Computed values

At the r²SCAN on r²SCAN+rVV10 geometries level, an Al atom (in C3H8AlO2; bonded to 2 O, and to 3 O of the surface) of the adsorbed product of the step O-AlMe(OiPr)* + H2O → O-Al(OH)(OiPr)* + CH4 (earlier: AlMe2(OiPr) monomer binds at O-H and loses Me as CH4) on hydroxylated alpha-phase Al2O3 (0001) with 15.3 × 10¹⁴ bridging OH groups per cm² (surface coverage 0.73 nm⁻²) (remark: the product may have lower forms) shows a Bader charge on Al in the ground state of 2.49 e, a Bader charge on Al in the core-hole state, including the charge of the hole of 2.95 e and an adsorbate Bader electron gain in the core-hole state (overstates charge transfer) of 0.29.